crystal  space group  case  functional  remark  result
MgZnO2  I41/amd  (001) surface, 6.4 Å film  rigid-ion Morse (force field)  -  E_surf 1.1 J/m²
cubic Co₃NiSi₈  #221  copper-for-nickel substitution, 1 of 4 replaced  GGA-PBE  doubtful  density of states N(E) averaged over approximately EF ± 0.4 eV 0.265 states/eV per atom
AlP  -  (110)-oriented film, about 8 Å thick, with nitrogen in place of the outermost phosphorus  HSE  -  calculated minimum direct band gap 1.387 eV
BiSbSeTe₂  -  iodine-for-tellurium substitution (site 2 of 4) in a sheet, 1 of 8 replaced  GGA-PBEsol  doubtful  work function Φ 4.2 eV
hexagonal NbCu(112̄0) surface  #194  film thickness 6.0 Å  GGA-PBEsol  -  E_surf 2.2 J/m²
Ga₈Se₅Te₂S  -  two-dimensional structure  HSE06@PBE  -  EA 3.5 eV
cubic ZnCdNi₄O₈  #216  -  GGA-PBE  -  density of states N(E) averaged over approximately EF ± 0.4 eV 0.507 states/eV per atom; spin polarization near EF 83.85 %; maximum local spin moment 0.764 μB
zinc-blende InN(110) surface  -  film thickness 8.9 Å  PBE+rVV10L  doubtful: it includes the strain energy of another functional's geometry  E_surf 1.5 J/m²
rhombohedral AgAlTe₂(112̄0) surface  #166  film thickness 6.1 Å  GGA-PBE  -  average nearest-neighbor distance 2.782 Å; vertical distance between the film's topmost and bottommost nuclei 4.167 Å; minimum distance between any two atoms 2.728 Å
tetragonal ordered W₀.₅Mo₀.₅O₃  #85  -  GGA-PBEsol  -  lattice parameter along the a axis 5.210 Å; unit cell dimension c 7.941 Å
monoclinic InGaAsSb  #6  -  PBEsol+D3(BJ)  -  calculated energy band gap 0.0 eV
trigonal ordered HgS₀.₅Se₀.₅(112̄0) surface  #156  film thickness 8.5 Å  r²SCAN  -  E_surf 0.2 J/m²
monoclinic Al₅InN₆  #10  neutral vacant nitrogen site (site 3 of 4), 24-atom host supercell  GGA-PBEsol  -  avg. 1NN radial relaxation around the defect (+ outward, − inward) -0.013 Å; maximum host-atom displacement 0.562 Å
monoclinic TiSi₂  #15  aluminum-for-silicon substitution (12-fold site), 1 of 20 replaced  GGA-PBEsol  -  density of states N(E) averaged over approximately EF ± 0.4 eV 0.272 states/eV per atom
TaNb3Sb4  Pmm2  -  GGA-PBEsol  -  lattice parameter along the a axis 3.699 Å; b-axis length 3.707 Å; unit cell dimension c 12.07 Å
trigonal La₃Al₂GaO₉  #164  neutral vacant aluminum site, 45-atom host supercell  GGA-PBE  doubtful  M_tot per cell 3 μB